DFT results

crystal; space group; functional; energy of formation [eV per atom]
Sc₂Ge₂Se₂S₃; P3m1; rev-vdW-DF2; -1.16